Simulation summary

Crystal  Symmetry  Case  Functional  Remark  Result
amorphous oxide with a metal composition of In:Ga:Zn = 1:2:1  -  In atom (bonded to 6 O at 2.10 to 2.35 Å), defect-free, quenched sample 5  r2SCAN  such values missed their lab check, which had only other elements; a learned potential made the glass  quadrupole coupling constant C_Q of ¹¹⁵In -200 MHz; electric field gradient asymmetry parameter 0.64
gas-phase protolysis of the aluminum complex Al(CH3CH(CH3)O)(CH3)2 by CH3SH to give Al(CH3CH(CH3)O)(CH3S)(CH3) + CH4  -  -  ωB97X-D3(BJ)  -  298 K reaction entropy at 1 bar -45.5 J/(mol K); vibrational zero-point term in ΔrH 7.6 kJ mol⁻¹
amorphous Ga2O3  -  Ga atom (bonded to 4 O; 2.73 Å from the defect) at interstitial H (charge -1; as a hydroxyl; nearest metals Ga at 2.4 Å, Ga at 2.5 Å, Ga at 2.7 Å, Ga at 2.7 Å and Ga at 2.8 Å)  HSE06 on r2SCAN geometries  such values missed their lab check; a learned potential made the glass; metals trap two of the electrons  ⁷¹Ga quadrupole coupling constant (C_Q) 25.2 MHz
Al substituting for Si at the (114)[1-10] symmetric tilt grain boundary in C11b WSi2  -  one solute atom per 0.82 nm²  PBEsol  not checked against measurements  ΔE_seg for the lowest-energy segregation site, bulk WSi2 substitutional reference (negative = attractive) 0.06 eV
amorphous In2O3  -  In atom (bonded to 6 O; 3.72 Å from the defect) at an O vacancy with one H 2.6 Å away (charge -1; as H on metal; the missing O was bonded to 4 In; the metals nearest to the vacant site are In at 1.8 Å, In at 2.1 Å, In at 2.3 Å, In at 3.0 Å and In at 3.9 Å)  LAK on r2SCAN geometries  such values missed their lab check, which had only other elements; a learned potential made the glass; it may ionize in a larger cell; metals trap two of the electrons, and in HSE06 such forms are almost never as stable as charge +1  quadrupole coupling constant C_Q of ¹¹⁵In 200 MHz
unsupported (101) nanosheet comprising 8 cationic layers of orthorhombic Pca21-Hf0.5Zr0.5O2  -  polar axis c, Hf and Zr in alternate planes, with 1 HCl taken up on each face per 37 Å² cell  r2SCAN+rVV10  not checked against measurements; it may have no barrier to the lower form; only metastable  cation Bader charge averaged over cation layer 1 (layer 1 at the positive polar face) 2.62 e; cation Bader charge averaged over cation layer 2 (layer 1 at the positive polar face) 2.66 e; cation Bader charge averaged over cation layer 3 (layer 1 at the positive polar face) 2.67 e; cation Bader charge averaged over cation layer 4 (layer 1 at the positive polar face) 2.67 e; cation Bader charge averaged over cation layer 5 (layer 1 at the positive polar face) 2.67 e; cation Bader charge averaged over cation layer 6 (layer 1 at the positive polar face) 2.68 e
Sb_4 cluster on a 1T-PtSe2 monolayer  -  unreacted with the surface  HSE06+D3(BJ)//r2SCAN+rVV10  the same calculation in r2SCAN+rVV10 missed its lab check  E(heaped or upright) − E(flat-lying) -1.36 eV
gaseous Sc(MeCp)3  -  name: tris(methylcyclopentadienyl)scandium  binary-encounter-Bethe (BEB) theory on G0W0 levels//ωB97X-D3(BJ)  not checked against measurements  rate coefficient for ionization by electron impact (Maxwell–Boltzmann distribution, k_BT_e = 2 eV) 3e-15 m³/s; rate coefficient for ionization by electron impact (Maxwell–Boltzmann distribution, k_BT_e = 3 eV) 1.7e-14 m³/s; rate coefficient for ionization by electron impact (Maxwell–Boltzmann distribution, k_BT_e = 5 eV) 8.7e-14 m³/s; rate coefficient for ionization by electron impact (Maxwell–Boltzmann distribution, k_BT_e = 10 eV) 3.9e-13 m³/s
low-density a-SiO2  -  reaction Si-O + HCl → Si-Cl + H-O of one molecule with one Si-O bond, at one 1.62 Å bond picked as typical, with the attacked Si bonded to 4 O, and the leaving O to 2 Si at an angle of 123° to the bond  r2SCAN+rVV10  barely checked against measurements; the glass is a bond-switching model; probably about 0.2 eV too low, to judge by coupled cluster on molecules  reaction barrier measured from the free molecule and the empty glass 1.82 eV; transition-state energy above the molecule's lowest state beside the bond 2.16 eV
ordered Mg0.25Zn0.75Se  P-43m  substitutional niobium on the zinc site (Nb_{Zn}), an ordered alloy  HSE06  -  shortest Nb–Se bond length, q = 0 2.60 angstrom; displacement of Nb from the lattice site in charge state 0 0.06 angstrom
one adsorbed Co atom on a (111)-oriented Al substrate compressed by 1.5% along both in-plane directions  -  -  transition-state theory on RPBE with r2SCAN+rVV10's prefactor  not checked against measurements; the adatom is metastable, as it's lower once it enters or rearranges the surface; functionals disagree on its spin; only a scale, as the barrier is under 3 kT  site-to-site jump frequency per path along the easiest direction at 25 °C 5e+11 s⁻¹; site-to-site jump frequency per path along the easiest direction at 100 °C 7.5e+11 s⁻¹; site-to-site jump frequency per path along the easiest direction at 250 °C 1.2e+12 s⁻¹; site-to-site jump frequency per path along the easiest direction at 400 °C 1.5e+12 s⁻¹
Y-doped tetragonal HfO2 (P42/nmc, 6.25% cation substitution, 1.56% of O sites vacant for charge compensation) with dopants sequentially filling adjacent cation planes perpendicular to the b axis of the polar phase  -  stress-free, Hf30Y2O63 cell  HSE06  not checked against measurements; the tetragonal cell is distorted, and is tetragonal only on average; the cell is held, and may deform if free  mean electronic dielectric constant 4.39
bare Ti(0001) slab  -  O atom (in OH; bonded to H, and to 3 Ti of the surface) of the adsorbed product of the step H2O → OH* + H* (H2O dissociates at a bond to H), coverage 0.84 per nm²  RPBE ΔSCF on r2SCAN+rVV10 geometries  its lab check passed, but had no case like this; the product may have lower forms  binding energy of the O 1s photoemission line (zero at the Fermi level, calibrated using one measured line) 532.71 eV
amorphous InGaZnO4 with 6.9 OH per nm²  -  C atom (bonded to 2 H, C and Zn; one of 2 alike) of intact adsorbed ZnEt2, coverage 0.43 per nm²  r2SCAN+rVV10  one small patch, and a learned potential made the glass; the surface is metastable, as it has a lower form  C-H bond distance 1.10 angstrom; C-C bond distance 1.53 angstrom; C-Zn bond distance 1.96 angstrom; height relative to the topmost heavy atom of the surface before adsorption 0.8 angstrom
amorphous oxide with a metal composition of In:Ga:Zn = 3:1:1  -  O atom (neighbours In at 2.05 Å (which has 6 O), In at 2.05 Å (6 O), In at 2.11 Å (6 O)), defect-free, quenched sample 7  r2SCAN  not checked against measurements; a learned potential made the glass  O 1s binding energy shift without final-state effects, relative to the O average in the defect-free film -0.19 eV
gaseous MoCl5(thf)  -  name: pentachloro(tetrahydrofuran)molybdenum  G0W0@ωB97X-D3(BJ)//ωB97X-D3(BJ)  not checked against measurements  binding energy of occupied level 1, counted from the highest, with levels of like energy grouped 9.0 eV; binding energy of occupied level 2, counted from the highest, with levels of like energy grouped 10.4 eV; binding energy of occupied level 3, counted from the highest, with levels of like energy grouped 10.8 eV; binding energy of occupied level 4, counted from the highest, with levels of like energy grouped 10.9 eV; binding energy of occupied level 5, counted from the highest, with levels of like energy grouped 11.0 eV; binding energy of occupied level 6, counted from the highest, with levels of like energy grouped 11.2 eV
substitutionally In-doped w-CdSe (P6₃mc), In_Cd at 1.39% site fraction of the Cd sublattice, 2.4×10²⁰ cm⁻³  -  periodic array of neutral dopants, at the undoped r2SCAN+rVV10 lattice, no spin-orbit coupling  LAK on r2SCAN geometries  not checked against measurements  impurity scattering potential for electrons (rms matrix element times cell volume) at q = 0.30 Å⁻¹ and 0.56 eV from the conduction band edge 250 eV Å³
near-interface Si dangling bond (back-bonds to 2 Si, 1 O) with its Si replaced by Sb, HfO2 on Si(001)  -  0.6 Å into the Si from interface 2, the lower (001) face of Si against HfO2  HSE06  one site in one model; one charge is only metastable; this method missed its lab check  (0/-1) charge transition level above the Si VBM 1.26 eV; (0/-2) charge transition level above the Si VBM 1.18 eV
Al3Ir  P63/mmc  Na3As-type structure, in tension along [10-10], other stresses relaxed  r2SCAN  -  lateral strain in the [-12-10] direction at 1% elongation -0.7 %; lateral strain in the [-12-10] direction at 2.5% elongation -1.5 %; lateral strain in the [-12-10] direction at 5% elongation -2.9 %; lateral strain in the [-12-10] direction at 7.5% elongation -3.9 %; lateral strain in the [-12-10] direction at 10% elongation -4.7 %; lateral strain in the [-12-10] direction at 12.5% elongation -5.5 %
amorphous In-Zn oxide (In:Zn = 5:1)  -  In atom (bonded to 5 O and 1 H; to 6 O without the defect; 2.13 Å from the defect) at an O vacancy with one H 3.4 Å away (charge -1; as H on metal; the missing O was bonded to 3 In and 1 Zn; the metals nearest to the vacant site are In at 1.7 Å, In at 2.0 Å, In at 2.4 Å, In at 2.5 Å and Zn at 3.7 Å)  r2SCAN  such values missed their lab check, which had only other elements; a learned potential made the glass; the structure isn't a minimum in HSE06; it may ionize in a larger cell; metals trap two of the electrons, and in HSE06 such forms are almost never as stable as charge +1  quadrupole coupling constant C_Q of ¹¹⁵In 252 MHz; electric field gradient asymmetry parameter 0.52
zinc-blende GaAs  F-43m  Ga on As's site next to Si on As's site, charge 0, spin 1/2, about C1 symmetry, nucleus: Ga with 1 Ga at 2.39 Å and 3 As at 2.43 to 2.49 Å, 2.39 Å from the atom with the most spin  r2SCAN on HSE06 geometries  sensitive to the k-mesh  net unpaired spin inside the atomic Voronoi polyhedron -0.002 electrons
ZrO2(001) (monoclinic, hydroxylated, bridging OH at 7.5 nm⁻²)  -  Hf atom (in C4H13HfN2O; bonded to 2 N and O, and to 3 O of the surface) of the adsorbed product of the step O-Hf(NMe2)3* + H2O → O-Hf(NMe2)2(OH)* + HNMe2 (earlier: Hf(NMe2)4 binds at O-H and loses NMe2 as HNMe2), coverage 0.93 per nm²  r2SCAN+rVV10  the product may have lower forms  smallest bond length d(Hf–N) 2.06 angstrom; longest Hf–N bond length 2.07 angstrom; Hf-O bond distance 2.08 angstrom; smallest r(Hf–O) to a substrate atom 2.17 angstrom; longest Hf–O(surf) bond length 2.21 angstrom; height relative to the topmost heavy atom of the surface before adsorption 1.1 angstrom
oxygen at a Σ5 coincidence-site-lattice symmetric tilt boundary in fcc Ir, (310) plane and [001] tilt axis  -  interstitial, 1.07 solute atoms per nm²  PBEsol + Landauer transport  the same calculation in r2SCAN missed its lab check on pure metals' clean boundaries; may not be converged  ΔRA relative to the clean boundary -0.050 fΩ m²
wurtzite GaN  P63mc  Mn on Ga's site next to interstitial Li, charge 0, spin 5/2, about Cs symmetry, nucleus: Ga with 4 N at 1.90 to 2.02 Å and 1 Li at 2.33 Å, 3.42 Å from the atom with the most spin, mean of 2 alike  r2SCAN on HSE06 geometries  the isotropic part lacks core polarization; in a test radical the isotropic part was over 25% off the all-electron value  A_iso(⁶⁹Ga) 15.5 MHz; ⁶⁹Ga anisotropic hyperfine parameter b (A∥ = a + 2b) 0.71 MHz